Relaxed structures from a DFT study of interstitial Li at the P core of the 90° Shockley partial in InP (F-43m)

They can include metastable forms and reference structures, such as a clean host or a free molecule. Learned potentials proposed many of the starting structures, and made any amorphous part.

The defect in the dipole's cell (In288LiP288, charge -2, net moment 1 μB), relaxed in r2SCAN:
577
Lattice="20.4103 -20.5032 0.021 22.9027 20.5032 -0.0398 0 0 16.707" pbc="T T T"
P 11.416 -10.697 0.015
P 21.134 -7.275 0.003
P 28.296 -7.276 0
In 8.958 -6.373 0.011
In 23.544 -6.408 -0.001
In 30.697 -6.441 0.014
P 23.672 -3.852 0.002
P 30.748 -3.9 0.008
P 37.713 -3.93 0.016
P 8.86 -3.817 0.012
In 18.927 -2.999 -0.003
P 19.347 -0.464 -0.008
P 39.828 -0.454 -0.01
P 26.437 -0.432 -0.006
In 8.195 0.406 0.031
In 37.435 0.385 0.035
P 36.87 2.921 -0.008
P 22.074 2.981 -0.012
P 29.328 2.957 -0.003
In 17.382 3.895 -0.008
In 24.497 3.851 -0.013
P 31.874 6.316 0.014
P 17.448 6.437 -0.004
P 24.603 6.411 -0.011
In 34.297 7.211 -0.015
In 19.838 7.28 -0.013
In 27.025 7.257 -0.006
P 19.849 9.829 -0.011
P 27.058 9.821 -0.015
In 15.047 10.643 0.011
In 22.243 10.692 -0.021
In 29.478 10.678 -0.004
P 15.011 13.185 0.047
P 29.447 13.242 -0.023
In 17.397 14.036 -0.007
In 24.594 14.102 -0.032
In 19.653 17.493 -0.024
P 3.553 -0.442 0.061
In 31.826 3.714 0.062
In 33.138 -3.085 0.189
In 14.542 0.593 0.196
P 33.851 -0.673 0.768
In 12.055 0.597 1.463
P 12.756 -3.728 1.928
P 35.992 -0.559 1.898
In 12.676 -6.308 2.026
P 29.928 -0.477 2.015
P 11.426 3.041 2.013
In 6.759 3.897 2.03
In 13.789 3.943 2.044
In 9.071 7.286 2.027
In 23.252 17.501 2.048
P 17.632 -17.517 2.09
In 20.036 -16.655 2.095
P 19.919 -14.098 2.092
P 27.089 -14.06 2.065
In 15.024 -13.286 2.098
In 22.324 -13.245 2.091
P 15.037 -10.701 2.091
P 22.291 -10.688 2.088
P 29.457 -10.678 2.073
In 31.87 -9.891 2.08
In 10.218 -9.777 2.105
In 17.463 -9.837 2.094
In 24.69 -9.822 2.088
P 31.86 -7.361 2.081
P 17.516 -7.269 2.099
P 24.722 -7.269 2.087
P 10.236 -7.187 2.097
In 19.943 -6.415 2.094
In 27.124 -6.418 2.083
P 20.086 -3.856 2.103
P 27.215 -3.865 2.078
P 5.235 -3.817 2.1
In 22.51 -2.978 2.09
In 29.614 -3.023 2.081
In 36.532 -3.049 2.097
In 7.656 -2.916 2.138
In 15.281 -2.937 2.059
P 15.898 -0.449 2.116
P 22.863 -0.433 2.097
In 4.8 0.43 2.127
In 18.27 0.416 2.108
In 40.945 0.441 2.076
In 25.281 0.454 2.069
P 4.397 2.975 2.069
P 18.509 2.972 2.08
P 25.684 2.995 2.085
In 35.551 3.683 2.081
In 20.903 3.846 2.082
In 28.144 3.833 2.092
P 35.505 6.296 2.065
P 21.009 6.403 2.078
P 28.234 6.401 2.087
P 13.843 6.477 2.075
In 30.679 7.22 2.106
In 16.25 7.263 2.082
In 23.41 7.275 2.077
P 16.252 9.805 2.091
P 23.443 9.834 2.071
P 30.709 9.809 2.081
In 18.644 10.657 2.081
In 25.852 10.695 2.071
P 18.604 13.203 2.078
P 25.821 13.257 2.061
In 20.987 14.079 2.066
In 28.235 14.126 2.067
P 20.872 16.628 2.053
P 22.925 20.051 2.058
In 34.241 -6.514 2.185
P 33.024 2.852 2.19
P 34.188 -3.987 2.313
P 7.254 -0.376 2.251
In 32.291 0.369 2.489
P 12.317 -0.423 3.852
In 37.274 0.416 3.943
P 13.863 -7.191 4.15
P 30.644 -4.066 4.146
In 11.648 -2.889 4.086
P 39.736 -0.441 4.119
In 28.814 0.418 4.086
P 14.923 2.97 4.119
P 36.886 2.963 4.146
P 7.877 3.106 4.143
In 39.304 3.838 4.134
In 10.268 3.942 4.113
P 10.261 6.483 4.119
P 29.515 13.314 4.149
P 24.464 16.64 4.142
In 19.683 17.52 4.134
P 21.238 -17.521 4.184
In 23.635 -16.662 4.185
P 16.291 -14.102 4.178
P 23.515 -14.107 4.179
In 18.707 -13.248 4.179
In 25.909 -13.249 4.172
P 11.423 -10.686 4.187
P 18.685 -10.688 4.177
P 25.862 -10.698 4.174
In 28.26 -9.867 4.166
In 13.837 -9.778 4.169
In 21.098 -9.833 4.177
P 21.145 -7.275 4.176
P 28.257 -7.328 4.171
In 30.672 -6.584 4.171
In 16.313 -6.374 4.184
In 23.551 -6.404 4.173
In 9.036 -6.241 4.187
P 37.741 -3.901 4.167
P 16.427 -3.81 4.194
P 23.684 -3.85 4.174
P 9.073 -3.634 4.197
In 3.959 -2.993 4.184
In 18.893 -2.975 4.187
In 26.091 -2.985 4.166
P 3.582 -0.449 4.182
P 26.416 -0.437 4.164
In 1.185 0.434 4.168
In 14.712 0.397 4.192
In 21.742 0.437 4.211
P 29.348 2.946 4.189
P 22.075 2.985 4.175
In 17.315 3.823 4.159
In 24.491 3.864 4.169
P 31.881 6.337 4.214
P 17.414 6.38 4.167
P 24.612 6.426 4.167
In 19.809 7.241 4.166
In 34.31 7.226 4.151
In 12.66 7.292 4.165
In 27.032 7.289 4.166
P 12.651 9.828 4.167
P 19.839 9.795 4.163
P 27.082 9.857 4.159
In 15.062 10.615 4.188
In 22.232 10.671 4.162
In 29.506 10.732 4.156
P 15.047 13.149 4.219
P 22.192 13.225 4.154
In 17.412 14.055 4.164
In 24.59 14.087 4.153
P 19.323 -0.441 4.251
In 31.857 3.744 4.274
In 32.948 -3.126 4.385
In 8.367 0.589 4.383
P 32.258 -0.637 5.011
In 10.85 0.589 5.654
P 30.218 -0.625 5.962
P 36.237 -0.487 6.052
In 29.611 -3.115 6.226
In 36.542 -3.035 6.23
In 40.925 0.435 6.194
P 11.434 3.039 6.177
In 35.664 3.844 6.247
In 13.824 3.859 6.222
In 28.127 3.854 6.244
P 13.838 6.415 6.237
P 35.564 6.409 6.242
In 9.073 7.283 6.22
In 18.645 10.643 6.25
P 18.613 13.19 6.239
P 25.813 13.239 6.243
In 20.991 14.086 6.242
In 28.226 14.103 6.234
P 20.874 16.639 6.225
In 23.255 17.515 6.232
P 22.939 20.069 6.225
P 17.625 -17.518 6.269
In 20.034 -16.66 6.274
P 19.916 -14.101 6.271
P 27.089 -14.063 6.276
In 15.08 -13.227 6.265
In 22.322 -13.249 6.27
P 15.061 -10.658 6.254
P 22.289 -10.69 6.268
P 29.459 -10.675 6.259
In 31.865 -9.866 6.281
In 10.221 -9.768 6.271
In 17.487 -9.819 6.264
In 24.687 -9.824 6.259
P 17.537 -7.259 6.258
P 24.72 -7.271 6.264
P 31.858 -7.329 6.286
P 10.236 -7.181 6.274
In 34.258 -6.528 6.317
In 19.962 -6.408 6.265
In 27.125 -6.438 6.263
In 12.676 -6.305 6.262
P 20.109 -3.853 6.261
P 27.208 -3.887 6.262
P 5.216 -3.848 6.265
P 12.743 -3.721 6.269
In 22.534 -2.979 6.268
In 7.624 -2.924 6.266
In 15.247 -2.918 6.304
P 7.009 -0.436 6.321
P 22.933 -0.439 6.277
In 4.644 0.425 6.311
In 18.097 0.43 6.323
In 25.341 0.458 6.273
P 4.387 2.983 6.264
P 18.48 2.973 6.258
P 25.683 3.005 6.26
In 20.887 3.839 6.259
In 6.76 3.89 6.26
P 21.001 6.399 6.258
P 28.232 6.418 6.256
In 16.237 7.236 6.257
In 23.404 7.268 6.255
In 30.663 7.273 6.265
P 16.255 9.779 6.269
P 23.439 9.826 6.253
P 30.703 9.846 6.251
In 25.851 10.68 6.251
P 34.223 -3.99 6.38
P 15.641 -0.38 6.422
P 33.243 2.933 6.354
In 33.927 0.443 6.62
P 10.583 -0.439 8.029
In 37.409 0.401 8.109
In 29.135 0.426 8.224
In 25.901 -13.196 8.348
In 13.851 -9.804 8.35
In 28.286 -9.808 8.344
P 13.9 -7.233 8.327
P 37.728 -3.942 8.304
P 16.487 -3.847 8.348
In 11.276 -2.907 8.262
P 19.354 -0.456 8.35
P 39.795 -0.454 8.288
P 26.637 -0.43 8.273
In 21.758 0.438 8.345
P 36.895 2.934 8.32
P 7.937 2.983 8.326
P 22.075 2.987 8.349
P 29.399 2.976 8.295
P 15.002 3.105 8.335
In 39.305 3.844 8.325
In 10.296 3.899 8.277
P 10.258 6.446 8.303
P 24.603 6.418 8.348
P 31.884 6.383 8.344
In 12.658 7.259 8.325
In 19.835 7.283 8.347
In 34.314 7.256 8.329
P 12.65 9.8 8.34
P 19.847 9.832 8.348
P 27.06 9.819 8.345
In 22.243 10.693 8.342
In 29.476 10.684 8.346
P 22.195 13.247 8.338
P 29.447 13.247 8.333
In 17.411 14.019 8.32
In 24.598 14.102 8.333
P 24.476 16.656 8.326
In 19.665 17.492 8.309
P 21.227 -17.522 8.371
In 23.62 -16.657 8.37
P 16.29 -14.095 8.359
P 23.518 -14.097 8.361
In 18.707 -13.243 8.362
P 11.423 -10.662 8.366
P 18.685 -10.679 8.358
P 25.882 -10.648 8.35
In 21.1 -9.825 8.357
P 21.15 -7.264 8.358
P 28.315 -7.257 8.353
In 8.958 -6.371 8.367
In 16.341 -6.401 8.351
In 23.562 -6.397 8.357
In 30.72 -6.422 8.368
P 30.794 -3.861 8.351
P 8.86 -3.815 8.37
P 23.711 -3.837 8.355
In 3.981 -2.982 8.366
In 18.933 -2.991 8.356
In 26.127 -2.962 8.354
P 3.569 -0.442 8.439
In 1.147 0.427 8.393
In 8.196 0.407 8.393
In 31.875 3.806 8.365
In 17.378 3.9 8.35
In 24.497 3.862 8.351
P 17.444 6.441 8.352
In 27.028 7.254 8.354
In 15.056 10.608 8.355
P 15.032 13.145 8.38
In 33.22 -3.126 8.539
In 14.537 0.595 8.554
P 33.996 -0.654 8.995
In 12.053 0.597 9.821
P 36.02 -0.67 9.958
P 12.757 -3.724 10.283
P 19.914 -14.102 10.45
P 27.089 -14.054 10.422
In 15.035 -13.277 10.448
In 22.32 -13.243 10.448
P 15.043 -10.694 10.444
P 22.296 -10.684 10.444
P 29.452 -10.67 10.431
In 31.858 -9.874 10.443
In 17.47 -9.832 10.448
In 24.697 -9.813 10.444
P 24.742 -7.258 10.443
In 19.952 -6.41 10.448
In 27.145 -6.398 10.442
In 12.679 -6.304 10.383
P 27.27 -3.842 10.44
In 36.529 -3.174 10.4
In 22.535 -2.971 10.439
In 15.282 -2.934 10.413
P 30.053 -0.452 10.413
P 22.943 -0.43 10.419
In 25.394 0.441 10.361
In 40.829 0.417 10.444
P 4.401 2.978 10.431
P 11.425 3.041 10.369
P 18.509 2.978 10.436
P 25.724 2.988 10.421
In 35.539 3.717 10.39
In 28.198 3.787 10.437
In 6.761 3.902 10.388
In 13.787 3.943 10.4
In 20.902 3.853 10.439
P 35.514 6.32 10.402
P 21.008 6.41 10.436
P 28.252 6.368 10.432
P 13.844 6.476 10.431
In 30.676 7.243 10.444
In 9.07 7.293 10.384
In 16.25 7.263 10.441
In 23.41 7.277 10.438
P 23.443 9.836 10.432
P 30.71 9.824 10.432
In 18.639 10.665 10.436
In 25.854 10.694 10.43
P 18.591 13.213 10.432
P 25.822 13.254 10.424
In 20.974 14.091 10.423
In 28.236 14.123 10.427
P 20.845 16.642 10.413
In 23.229 17.511 10.407
P 22.846 20.055 10.413
P 17.621 -17.526 10.45
In 20.026 -16.66 10.458
In 10.223 -9.77 10.463
P 17.525 -7.264 10.453
P 31.844 -7.339 10.453
P 10.238 -7.182 10.454
In 34.253 -6.586 10.511
P 5.237 -3.82 10.465
P 20.106 -3.849 10.453
In 29.682 -3.001 10.455
In 7.657 -2.917 10.498
P 15.899 -0.446 10.47
In 4.806 0.432 10.501
In 18.269 0.422 10.462
P 33.026 2.937 10.48
P 16.251 9.805 10.453
P 34.204 -4.078 10.633
P 7.258 -0.377 10.614
In 32.447 0.424 10.685
P 12.319 -0.423 12.208
In 36.795 0.324 12.319
In 11.649 -2.889 12.442
P 39.474 -0.437 12.414
P 21.235 -17.523 12.54
In 23.631 -16.657 12.541
P 16.257 -14.15 12.531
P 23.518 -14.1 12.534
In 18.677 -13.276 12.534
In 25.912 -13.232 12.527
P 11.429 -10.688 12.543
P 18.674 -10.709 12.531
P 25.879 -10.677 12.529
In 13.841 -9.779 12.524
In 21.088 -9.844 12.531
In 28.276 -9.822 12.524
P 21.145 -7.284 12.529
P 28.297 -7.276 12.531
P 13.866 -7.193 12.504
In 30.702 -6.451 12.543
In 16.316 -6.374 12.536
In 23.552 -6.408 12.528
In 9.038 -6.245 12.546
P 23.695 -3.854 12.524
P 37.697 -3.898 12.538
P 16.432 -3.81 12.544
In 3.945 -2.991 12.539
In 18.899 -2.974 12.531
In 26.109 -2.992 12.531
P 3.547 -0.449 12.533
P 26.431 -0.446 12.496
In 1.135 0.424 12.518
In 14.714 0.397 12.546
In 21.773 0.432 12.527
P 36.789 2.904 12.469
P 14.925 2.97 12.472
P 22.091 2.982 12.517
P 7.881 3.107 12.498
In 17.314 3.828 12.515
In 24.515 3.847 12.512
In 39.239 3.774 12.482
In 10.27 3.944 12.468
P 17.413 6.386 12.528
P 24.622 6.412 12.514
P 10.262 6.485 12.472
In 34.332 7.225 12.509
In 12.658 7.296 12.518
In 19.807 7.25 12.523
In 27.045 7.269 12.511
P 12.647 9.832 12.52
P 19.832 9.805 12.522
P 27.087 9.841 12.51
In 22.226 10.678 12.518
In 29.508 10.724 12.518
P 22.179 13.234 12.511
P 29.518 13.307 12.507
In 17.391 14.058 12.522
In 24.58 14.092 12.507
P 24.447 16.646 12.497
In 19.626 17.556 12.478
P 30.747 -3.914 12.553
P 9.075 -3.638 12.554
P 19.346 -0.441 12.587
In 28.857 0.333 12.569
P 29.394 2.909 12.552
In 31.875 3.835 12.584
P 31.884 6.391 12.563
In 15.059 10.618 12.551
P 15.031 13.148 12.587
In 33.096 -2.977 12.674
P 33.598 -0.513 12.689
In 8.375 0.591 12.74
Li 31.699 0.932 13.616
In 10.855 0.591 14.009
In 40.767 0.399 14.488
P 11.438 3.041 14.53
P 17.585 -17.538 14.613
In 20.001 -16.68 14.619
P 19.9 -14.117 14.623
P 27.089 -14.06 14.627
In 15.049 -13.27 14.619
In 22.308 -13.257 14.621
P 15.046 -10.691 14.607
P 22.284 -10.697 14.621
P 29.459 -10.669 14.61
In 10.223 -9.782 14.631
In 17.471 -9.839 14.616
In 24.684 -9.822 14.612
In 31.861 -9.85 14.627
P 17.527 -7.275 14.609
P 24.723 -7.27 14.618
P 31.852 -7.314 14.636
P 10.237 -7.192 14.629
In 19.952 -6.419 14.614
In 27.126 -6.416 14.619
In 12.676 -6.311 14.616
P 5.214 -3.85 14.612
P 20.099 -3.863 14.608
P 27.231 -3.87 14.627
P 12.745 -3.725 14.622
In 22.524 -2.989 14.61
In 29.619 -2.982 14.624
In 36.53 -3.046 14.649
In 7.622 -2.925 14.617
P 30.094 -0.512 14.617
P 22.913 -0.448 14.613
In 4.638 0.424 14.648
In 25.319 0.447 14.604
P 4.39 2.983 14.612
P 18.486 2.97 14.607
P 25.698 2.992 14.606
In 35.589 3.747 14.605
In 20.895 3.833 14.601
In 28.153 3.838 14.607
In 6.761 3.893 14.611
In 13.827 3.861 14.575
P 35.535 6.335 14.602
P 13.84 6.416 14.588
P 21.005 6.394 14.606
P 28.234 6.405 14.608
In 16.236 7.246 14.617
In 9.072 7.29 14.571
In 23.41 7.26 14.6
P 16.249 9.792 14.637
P 23.44 9.82 14.6
P 30.706 9.831 14.613
In 18.638 10.658 14.608
In 25.851 10.676 14.597
P 18.592 13.206 14.605
P 25.811 13.235 14.589
In 20.969 14.102 14.592
In 28.224 14.1 14.587
P 20.832 16.657 14.568
In 23.218 17.524 14.577
P 22.835 20.071 14.55
In 34.242 -6.486 14.68
P 34.192 -3.957 14.749
In 15.249 -2.92 14.655
P 36.355 -0.501 14.663
P 7.005 -0.437 14.667
In 18.111 0.425 14.662
P 33.139 2.838 14.712
In 30.664 7.254 14.653
P 15.651 -0.382 14.771
In 33.935 0.273 15.099
P 10.583 -0.44 16.38
In 11.277 -2.909 16.612
In 28.872 0.416 16.589
In 10.297 3.9 16.628
P 21.218 -17.527 16.708
In 23.613 -16.664 16.714
P 16.279 -14.105 16.715
P 23.513 -14.104 16.709
In 18.697 -13.252 16.713
In 25.895 -13.204 16.699
P 18.675 -10.689 16.71
P 25.873 -10.658 16.702
In 13.841 -9.823 16.701
In 21.09 -9.834 16.708
In 28.277 -9.821 16.697
P 13.895 -7.249 16.679
In 16.334 -6.411 16.702
P 16.481 -3.856 16.699
In 3.974 -2.98 16.706
In 26.079 -2.972 16.697
In 1.124 0.421 16.695
In 21.749 0.433 16.688
P 7.939 2.983 16.675
P 15.005 3.104 16.687
In 39.279 3.834 16.677
P 10.26 6.447 16.651
In 12.661 7.261 16.672
P 12.652 9.801 16.679
P 22.192 13.247 16.676
P 24.469 16.657 16.657
